Calculated properties

Compound & Symmetry & Case & Method & Remark & Result \\
\hline
Ir5InAl4 & P4/mmm & - & PBEsol & - & theoretical electronic band gap 0.00 eV \\
TaHf$_{7}$ & I4/mmm & - & r2SCAN & doubtful: the cells may differ in a second way, such as a distortion that only some of them made, so their differences needn't come from the stated change & average DOS within approximately ±0.2 eV of the Fermi level 1.506 states/eV per atom \\
TiNbSe$_{2}$Te$_{2}$ & C2/m & - & vdW-DF2 & - & mean atomic volume 28.4 A^3/atom \\
CaCu$_{3}$Si$_{2}$ & C2/m & - & PBEsol & - & average DOS within approximately ±0.4 eV of the Fermi level 0.401 states/eV per atom; total-energy difference E − E_P6/mmm -51.64 meV per atom \\
BaAg2SiS3Se & Cm & - & HSE06 & - & theoretical electronic band gap 1.84 eV \\
MnPdP & Pmmn & udud magnetic order & LDA & doubtful: it includes the strain energy of another functional's geometry & energy relative to the ferromagnetically initialized state 152.9 meV per Mn atom \\
CuZr & Cm & - & PBEsol & - & average DOS within approximately ±0.2 eV of the Fermi level 1.005 states/eV per atom \\
LuAgOSe & P4/nmm & - & PBEsol & - & ρ$_{calc}$ 9.146 g/cm3; average nearest-neighbor distance 2.472 Å; lattice constant a 3.856 Å; c 9.226 Å; average distance from the Lu site to its 4 nearest neighbors 2.205 Å \\
C20H16Br4FeS8Se8 & P-1 & -2.4% biaxial strain in the (010) plane, other dimensions held & rVV10 & doubtful: the cell isn't fully relaxed & total magnetic moment per atom 0.08 μB per atom \\
Sc$_{4}$SnTe$_{3}$ & Pm$\bar{3}$m & cell parameters taken from Sc$_{4}$GeTe$_{3}$ & r2SCAN+SOC & - & average DOS within approximately ±0.2 eV of the Fermi level 0.436 states/eV per atom \\
Cu$_{2}$Ga$_{2}$STe$_{3}$ & P1 & P1 ordering, 50% unlike pairs & HSE06 & - & theoretical electronic band gap 1.47 eV \\
gallium orthotantalate & C2/m & - & r2SCAN & - & mean atomic volume 12.5 A^3/atom \\
NbWMoTe$_{6}$ & P3m1 & - & rVV10 & - & mean atomic volume 27.0 A^3/atom \\
Pd$_{3}$Cd & Pm$\bar{3}$m & cell parameters taken from Pd$_{3}$In & r2SCAN & - & average nearest-neighbor distance 2.832 Å; average distance from the Cd site to its 12 nearest neighbors 2.832 Å \\
C$_{4}$Te$_{6}$ & P2$_{1}$/c & - & r2SCAN0 & - & theoretical smallest direct gap 1.687 eV \\
Ca$_{8}$Ni$_{3}$Pt & Pm & uniaxially strained by -2.4% along [001], zero transverse strain & v2-sregTM & - & average DOS within approximately ±0.4 eV of the Fermi level 0.751 states/eV per atom \\